First-principles data

crystal  space group  system  theory  remark  result
zincblende silicon carbide  -  carbon on the silicon site adjacent to an oxygen dopant on a carbon site, 3C polytype, defect charge +2, C_3v-symmetric configuration  RPBE at r²SCAN's lattice  -  average C–C bond length over 3 bonds to the defect C 1.523 Å; interatomic distance d_O–Si from the defect O, averaged over 3 adjacent Si atoms 1.851 Å
unsupported 8-cation-layer Hf0.5Zr0.5O2 (100) slab cleaved from the tetragonal P42/nmc phase  -  Miller indices referred to a 3.6 × 3.6 × 5.2 Å cell, alternating Hf and Zr planes, 1 H2O adsorbed per 37 Å² cell on each surface  one-shot HSE06 on r²SCAN+rVV10 orbitals and geometries  not checked against measurements; it may have no barrier to the lower form; sensitive to the arrangement of H; only metastable; the k-mesh can miss a band edge  electron affinity E_vac − E_C (bulk E_C, avg. of both faces) 1.47 eV
AlIr  Pm-3m  molybdenum diffusion by exchange with a vacancy, substituting for Al, as a complex with a vacant Al site  PBEsol on r²SCAN geometries  not checked against measurements; activation energies built on it missed their lab check  migration barrier in all three dimensions 3.43 eV; maximum saddle-point energy of the dopant-moving jumps, with the lowest dopant–vacancy pair as zero 3.43 eV
normal C-O bond close to the 4H-SiC(1-100)/SiO2 interface  -  0.4 Å into the amorphous SiO2 from interface 1, total charge 0, reaction: C-O + H2 → C-H + H-O  r²SCAN+rVV10  one path at one site in one model; may include a change elsewhere in the stack; not checked against measurements  initial-state energy, E_IS, with the lone neutral site and H2 in the gas phase as the energy zero 0.19 eV; apparent activation energy relative to the separated neutral site and gas-phase H2 2.58 eV; energy of the final state with respect to the neutral site plus free H2 -1.36 eV
amorphous indium gallium zinc oxide with an atomic ratio of In:Ga:Zn = 1:2:1  -  H atom (neighbours Ga at 1.59 Å (which has 4 O), Zn at 1.93 Å (3 O); nearest O at 2.69 and 2.77 Å) at an O vacancy holding one H (charge -1; as H on metal; the missing O was bonded to 1 In, 1 Ga and 1 Zn; nearest metals In at 1.6 Å, Zn at 1.9 Å, Ga at 2.1 Å, Ga at 3.1 Å and Ga at 3.3 Å)  r2SCAN  such values missed their lab check, which had only other elements; a learned potential made the glass; it may ionize in a larger cell; metals trap two of the electrons, and in HSE06 such forms are almost never as stable as charge +1; includes a lasting rearrangement of the glass  electric quadrupole coupling constant C_Q of the ²H nucleus 0.073 MHz; EFG asymmetry parameter η 0.17
6-cation-layer rutile (P42/mnm) SnO2(100) slab in vacuum  -  2×1 surface supercell (30 Å²), each surface carrying 1 additional O as peroxo species  one-shot HSE06 on r²SCAN+rVV10 orbitals and geometries  not checked against measurements; the k-mesh can miss a band edge  electron affinity E_vac − E_C (bulk E_C, avg. of both faces) 7.14 eV
monoclinic zirconia  P2_1/c  magnesium dopant on a zirconium site adjacent to a nitrogen dopant on an oxygen site, charge 0, spin 1/2, on the O site with 3 Zr at a mean 2.09 Å, about C1 symmetry, nucleus: O with 3 Zr at 2.03 to 2.14 Å, 2.67 Å from the atom with the most spin  DD-PBE0 on HSE06 geometries  -  isotropic ¹⁷O HFCC -11.9 MHz; anisotropic ¹⁷O hyperfine coupling constant b (A∥ = a + 2b) -5.72 MHz; electric quadrupole interaction constant eQV_zz/h of O-17 -0.55 MHz; Voronoi spin population of the atom 0.034 electrons
amorphous indium gallium zinc oxide with an atomic ratio of In:Ga:Zn = 5:1:3  -  Zn atom (neighbours O at 2.08, 2.09, 2.13, 2.27 and 2.33 Å; H at 1.73 Å; nearest metal In at 2.88 Å; 1.73 Å from the defect) at two interstitial H from a split H2 (charge 0; as one H on metal and a hydroxyl; the metals nearest to either H are Zn at 1.7 Å, Zn at 2.0 Å, In at 2.5 Å, In at 2.6 Å and In at 2.6 Å)  HSE06 ΔSCF on r²SCAN geometries  not checked against measurements; a learned potential made the glass  Zn 2p core-level binding energy shift relative to the Zn average in the defect-free film -0.15 eV
amorphous In-Ga-Zn oxide (In:Ga:Zn = 1:3:2)  -  Ga atom (bonded to 4 O at 1.81 to 1.90 Å), defect-free, quenched sample 6  r²SCAN with semicore states  such values missed their lab check; a learned potential made the glass  ⁷¹Ga C_Q 25.0 MHz
unsupported 6-cation-layer HfO2 (101) slab cleaved from the tetragonal P42/nmc phase  -  indexed on a 3.6 × 3.6 × 5.2 Å cell, with 2 H2O taken up on each face, doped with 2 N for O and 1 O vacancy per 45 Å² cell, dopants in the outermost cation layer at the face with the lower vacuum level before doping  LDA on r²SCAN+rVV10 geometries  the same calculation in r2SCAN+rVV10 missed its lab check; the doped film is only metastable  segregation energy relative to the middle of the film (negative if favorable) -0.820 eV per N
the reactant complex of the gas-phase ligand exchange Ta(CH3)F4 + Al(CH3)3 → Ta(CH3)2F3 + Al(CH3)2F  -  singlet  ωB97M-V//ωB97X-D3(BJ)  not checked against measurements  relative enthalpy ΔH at 298 K (isolated reactants taken as zero) -43.4 kJ/mol
α-cristobalite SiO2(101) with 4.9 F per nm², then modified (added HF: 1.2 per nm²)  -  recoil ejection of H2O from the surface, kick along the outward normal to the group H2O as a whole, which has no covalent bonds to the surface and whose O lies 0.46 Å below the highest atom, 1.63 nm² cell at 0 K, one trajectory after a recoil of 0.2623 eV  r²SCAN molecular dynamics  may be off, as the trajectory didn't conserve energy well  attractive force drawing H2O back to the surface after 31.3 fs 0.07 eV/Å; attractive force drawing H2O back to the surface after 62.8 fs 0.06 eV/Å; attractive force drawing H2O back to the surface after 97.3 fs 0.03 eV/Å; attractive force drawing H2O back to the surface after 133.3 fs 0.01 eV/Å; attractive force drawing H2O back to the surface after 169.3 fs 0.03 eV/Å
H adatom on Ni-terminated δ-Ni2Si(100) (b < a < c setting) with 19.1 Si nm⁻² preadsorbed  -  cell cross-section 1.05 nm^2  rev-vdW-DF2  the surface itself rearranges; the layer rearranges into a lower form than its reference; an adsorbed state may be short-lived  q_Bader(ads) -0.62 e; ΔΦ_ads 0.03 eV; highest harmonic wavenumber of the adsorbate 2043 1/cm
indium zinc oxide (amorphous, 1 In per 2 Zn)  -  Zn atom (with a share of the trapped electrons; neighbours O at 1.90, 1.94 and 1.99 Å; nearest metal In at 2.54 Å; 2.31 Å from the defect) at interstitial H (charge -1; as a hydroxyl; nearest metals Zn at 2.3 Å, Zn at 2.5 Å, In at 2.6 Å, In at 2.6 Å and In at 2.8 Å)  r2SCAN  such values missed their lab check; a learned potential made the glass; it may ionize in a larger cell; metals trap two of the electrons, and in HSE06 such forms are almost never as stable as charge +1; includes a lasting rearrangement of the glass  C_Q (e²qQ/h) of ⁶⁷Zn -13.6 MHz; EFG asymmetry parameter η 0.66
zincblende gallium arsenide  F-43m  boron dopant on a gallium site adjacent to an oxygen dopant on an arsenic site, charge -1, Cs symmetry, local vibrational mode: the highest of 4, mainly a stretch of O-B  RPBE at r²SCAN's lattice  -  harmonic frequency calculated in the 64-atom host supercell with one k-point 1210 1/cm
single Co atom adsorbed on Cu(111) with 1/4 of the top-layer Cu atoms replaced by Co  -  -  PBEsol  the added element's arrangement is assumed  d_TS(ad–Cu), shortest, lowest-barrier hop 2.29 Å; transition-state height above the clean surface's topmost atom, for the lowest-barrier hop 1.70 Å; q_Bader at the saddle point of the easiest hop 0.18 e; Hirshfeld spin moment (absolute value) of the diffusing adatom at the top of the lowest hopping barrier 2.07 Bohr magnetons
β-Si3N4(10-10) (4.5 NH2/nm², 4.5 NH/nm²) after uptake of 0.8 HF/nm²  -  reaction HF(g) → HF(surface, split or whole), 1.32 nm^2 surface supercell  RPBE//r²SCAN+rVV10  not checked against measurements  average reaction energy from zero to this coverage -1.31 eV
rocksalt magnesium oxide  -  gallium dopant on a magnesium site adjacent to a lithium dopant on a magnesium site, charge -1, spin 1/2, about C2v symmetry, nucleus: O with 5 Mg at 2.02 to 2.10 Å, 2.34 Å from the atom with the most spin, mean of 2 alike  HSE06  this charge is never the stable one  isotropic ¹⁷O HFCC -125 MHz; anisotropic ¹⁷O hyperfine coupling constant b (A∥ = a + 2b) -11.4 MHz; electric quadrupole interaction constant eQV_zz/h of O-17 -0.23 MHz; EFG asymmetry parameter η 0.48; Voronoi spin population of the atom 0.083 electrons; net s-electron spin within the atom's projector augmented-wave sphere 0.014 electrons
BiSbTe3  P2/m  gallium dopant on an antimony site, ordered alloy, elemental reference states for all atomic chemical potentials  HSE06  an unsure finite-size correction; a lower state may be missing; not checked against measurements  charge-state -2 formation energy (E_F at the VB maximum) 0.71 eV
Mo2C (dimolybdenum carbide)  Pbcn  scandium impurity atoms dissolved, element-rich limits at μ_i = μ_i(pure element) or where a vacancy formation energy reaches zero, other compounds neglected  RPBE on r²SCAN geometries  the same calculation in r2SCAN missed its lab check  Mo-rich equilibrium activation enthalpy of diffusion via V_Mo, with its most stable site as the zero of energy 5.01 eV; equilibrium E_a for Mo-vacancy-assisted diffusion from the ground-state site, C-rich 4.73 eV
bare Cu2O(111)  -  surface O atom (bonded to 3 Cu, and to Si of the adsorbate; 0.2 Å above the adsorbate-free surface's top heavy atom) beside reacted Si2Cl6 (split into Cl4Si2 (on Cu and O) and 2 × Cl (on Cu)), coverage 0.81 per nm²  r²SCAN+rVV10  another termination may be more stable; the surface is metastable, as it has a lower form; other products may be lower  O-Cu bond length (min) 1.87 Å; maximum bond distance r_max(O–Cu) 2.31 Å; surface–adsorbate O–Si bond length 1.64 Å
gaseous Rh(SiHCl2)Cl2  -  -  ωB97M-V//ωB97X-D3(BJ)  a ground state's spin is unsure  ground-state spin multiplicity (2S+1) 1
initially bare Al(100), then modified (added Cl: 3.1 per nm²)  -  recoil ejection of AlCl from the surface, kick along the outward normal to the group fragment of 1 Al and 1 Cl as a whole, which has 1 Al-Al and 2 Al-Cl bonds to the surface and whose Al lies 1.87 Å below the highest atom, 1.27 nm² cell at 0 K  r2SCAN  this method missed its lab check on differences between elements' cohesive energies  frozen-atom removal energy (to take neutral fragment of 1 Al and 1 Cl far away with every atom frozen) 3.01 eV
CoSi2(001)/Pca2_1-Hf0.5Zr0.5O2(001)/CoSi2(001) junction in short circuit with Si termination of both electrodes  -  8 cation planes thick, ordered alloy, fluorite-type CoSi2 strained to fit the film, abrupt single-domain model, polarization counted from cubic fluorite, with 1/2 O removed for each outermost cation at its top interface, polarized away from the top interface  r²SCAN+rVV10  the same calculation in HSE06 missed its lab check; the electrode is strained by up to 5.1%  E_C − E_F at the interface that the polarisation points away from 1.77 eV; electron SBH at the interface on the head side of the polarization vector 1.59 eV; p-type SBH (polarization away from the interface) 2.83 eV; p-type Schottky barrier with polarisation pointing towards the interface 3.01 eV
TiB2 (titanium diboride)  P6/mmm  migration of the magnesium interstitial  optB86b-vdW on r²SCAN geometries  not checked against measurements  barrier to migration parallel to the (001) plane 0.58 eV; migration barrier in all three dimensions 1.40 eV; energy cost of the true interstitial over the most stable form, where it replaces a host atom on its site 0.11 eV; direct interstitial hopping barrier (no intermediate substitutional configuration) 0.47 eV
CdMg3Te4  P-43m  gold interstitial defect, ordered phase of the alloy  HSE06  a lower state may be missing; a further charge may be stable; this method missed its lab check  q_max (stable charge states) 1 e; lowest stable charge state -1 e
zero-bias junction of w-Al0.67Sc0.33N(0001) with Ti-terminated TiN(111) on both sides  -  8 cation planes thick, ordered alloy with zigzag chains of the rarer cation, rock-salt TiN strained to fit the film, abrupt single-domain model, polarized from bottom to top, with one added N atom in the layer of cation plane 4 from the bottom, one per 55 Å², neutral cell  r²SCAN+rVV10  not checked against measurements; the electrode is strained by up to 5.6%  shortest relaxed N–Sc distance from the added N 2.09 Å; distance from the added N to the nearest N (after relaxation) 1.45 Å; shortest relaxed N–Al distance from the added N 1.80 Å
indium zinc oxide (amorphous, 1 In per 1 Zn)  -  In atom (bonded to 4 O; 3.00 Å from the defect) at an O vacancy holding two H (charge +2; as one H on metal and a hydroxyl; the missing O was bonded to 2 In and 2 Zn; nearest metals Zn at 1.9 Å, In at 2.1 Å, Zn at 2.6 Å, In at 3.0 Å and In at 3.6 Å)  LAK on r²SCAN geometries  such values missed their lab check, which had only other elements; a learned potential made the glass  nuclear quadrupole interaction constant C_Q(¹¹⁵In) -324 MHz
Ga2O3 with an amorphous structure  -  O atom (bonded to 3 Ga; 3.89 Å from the defect) at interstitial H (charge -1; as a hydroxyl; nearest metals Ga at 2.4 Å, Ga at 2.5 Å, Ga at 2.7 Å, Ga at 3.3 Å and Ga at 3.3 Å)  r2SCAN  such values missed their lab check; a learned potential made the glass; metals trap two of the electrons; includes a lasting rearrangement of the glass  ¹⁷O QCC (C_Q) 6.56 MHz; EFG asymmetry parameter η 0.37
aqueous etch step in which H2O cleaves the Ge-Ge bond of Ge(GeH3)3-GeH3 (cluster model of Ge) with assistance from NH3  -  1 M etchant, +3 explicit H2O, direct reaction, no adduct formed  r²SCAN-D4/SMD//B3LYP-D4  this method missed its lab check; the change with temperature is unreliable; ωB97M-V's barriers for Ge and SiGe are far above those from measured etch rates  log10 of the pseudo-first-order Eyring rate constant per bond in s⁻¹ at 80 °C and 1 mol/L etchant -7.6
Si–N bond rupture upon NH3 attack on the silicon nitride model compound Si(NHSiH3)3-NH2 in aqueous media  -  3 additional explicit water molecules, 1 M etchant, associative mechanism  ωB97M-V/C-PCM//B3LYP-D4  this method missed its lab check  G_rel of the reactant complex (RC) at 25 °C, with the infinitely separated reactants set to zero 32.1 kJ/mol; G_rel of the Si–O bond-forming, H-transfer transition state TS1 (25 °C, zero at separated reactants) 76.3 kJ/mol; Gibbs energy change from the separated reactants to the first intermediate (adduct) at 25 °C 73.9 kJ/mol; Gibbs energy ΔG of transition state 2 (transfer of hydrogen) relative to the infinitely separated reactants at 25 °C 78.5 kJ/mol; Gibbs energy ΔG of the 2nd intermediate (addition complex) relative to the infinitely separated reactants at 25 °C 11.1 kJ/mol; Gibbs free energy of TS3 (Si-N bond formation) relative to the separated reactants at 25 °C 76.6 kJ/mol
indium zinc oxide (amorphous, 2 In per 1 Zn)  -  O atom (neighbours Zn at 1.92 Å (which has 4 O), In at 2.07 Å (5 O), In at 2.10 Å (6 O), In at 2.42 Å (6 O); 1.86 Å from the defect) at an O vacancy (charge +2; the missing O was bonded to 3 In and 1 Zn; nearest metals Zn at 1.9 Å, In at 2.3 Å, In at 2.6 Å, In at 2.7 Å and In at 3.2 Å), 1 eV line broadening, absolute energy scale set by the measured peak of ZnO  r²SCAN with a full core hole  such values missed their lab check; a learned potential made the glass  O K-edge XANES onset energy at σ = 0.25 Mb 531.94 eV; centroid energy of the O K-edge absorption spectrum between 528 and 548 eV 538.38 eV; energy of the 1st of 3 peaks in the oxygen K-edge X-ray absorption spectrum 533.7 eV; energy of the 2nd of 3 maxima in the oxygen K-edge X-ray absorption spectrum 537.5 eV; O K-edge absorption peak energy (3rd of 3 peaks) 544.3 eV